Computed values

* α-Al2O3 in R-3c, pair made of N on the O site and F on the O site, charge state -1, total spin 1/2, approximate point group C1: DD-PBE0 on HSE06 geometries (remark: this charge is never the stable one) total spin-up minus spin-down population of the Al atoms 0.51 electrons, total spin-up minus spin-down population of the F atoms 0.15 electrons, total spin-up minus spin-down population of the N atoms 0.02 electrons, total spin-up minus spin-down population of the O atoms 0.32 electrons
* wurtzite AlN in P63mc, pair made of Ti on the Al site and S on the N site, charge state +1, total spin 1/2, point group approx. Cs: DD-PBE0 on HSE06 geometries total spin-up minus spin-down population of the Al atoms 0.06 electrons, total spin-up minus spin-down population of the N atoms 0.08 electrons, total spin-up minus spin-down population of the S atoms 0.02 electrons, total spin-up minus spin-down population of the Ti atoms 0.83 electrons